DFT results

At the DFT-r2SCAN level, Nb3Mo2Al (P4/mmm) shows a K0 of 192 GPa.
At the BEEF-vdW level, Ba2CoLiN (P4/mmm) shows a K0 of 44 GPa.
At the PET-OMAD-S (machine-learned potential) level, MgHgPt3Si (R3m) shows a K0 of 169 GPa.
At the PET-OMAD-S+D3(BJ) (machine-learned potential) level, PbCd3S4 (Cc) shows a K0 of 42 GPa.
According to PET-MAD-S 1.6 (machine-learned potential), La8Hg2Ag (C2/m) (remark: doubtful: it relaxed to a cell whose proportions differ from the given one's by over 8%) has a K0 of 37 GPa.
According to PET-OMat-S (machine-learned potential), BaLa2Ir (R-3m) (using the BaLa2Co cell parameters) has a K0 of 22 GPa.
According to DFT-r2SCAN, Sr3Nb2TiO9 (P-3m1) has a K0 of 187 GPa.
At the MACE-MPA-0 (machine-learned potential) level, PdPtGe (P63mc) shows a K0 of 152 GPa.
At the DFT-r2SCAN level, ScHfPt4Si2 (Amm2) shows a K0 of 206 GPa.
According to DFT-r2SCAN, NbIr2 (Fd-3m) has a K0 of 303 GPa.
According to MACE-MPA-0 (machine-learned potential), LiCa5Ag5Sn (Imm2) has a K0 of 33 GPa.
According to DFT-r2SCAN, TaWIrPt5 (Amm2) has a K0 of 302 GPa.
According to DFT-HSE06, NiCu2Al4 (Cmmm) has a K0 of 124 GPa.
At the MACE-MPA-0 (machine-learned potential) level, La6As3PSe2 (C2/m) shows a K0 of 67 GPa.
According to PET-OMat-S (machine-learned potential), CoPb8 (P-62m) has a K0 of 38 GPa.
At the MACE-MPA-0 (machine-learned potential) level, Pt4Cu3AgAs8 (P-3m1) shows a K0 of 99 GPa.
At the SevenNet-0 (machine-learned potential) level, Ir7In (Fm-3m) shows a K0 of 308 GPa.
According to PET-OMAD-S (machine-learned potential), Re2AlGaSi2 (I-4m2) has a K0 of 202 GPa.
At the MACE-MPA-0 (machine-learned potential) level, Be2HgSSe2 (Cmc21) shows a K0 of 69 GPa.
At the MACE-MPA-0 (machine-learned potential) level, TiMo2 (Fd-3m) shows a K0 of 207 GPa.
At the PET-OMat-S (machine-learned potential) level, Lu3ZrAs4 (Cmmm) (using the Y3ZrAs4 cell parameters) shows a K0 of 74 GPa.
According to DFT-PBEsol, Ba2AsTaO6 (Fm-3m) has a K0 of 153 GPa.
At the PET-OMat-S (machine-learned potential) level, CuCo5 (Cmmm) shows a K0 of 180 GPa.
According to PET-OMat-S (machine-learned potential), rocksalt InN has a K0 of 150 GPa. In the lab, it shows a bulk modulus of 163 GPa (rock-salt, high-pressure phase, zero-pressure value, energy-dispersive XRD).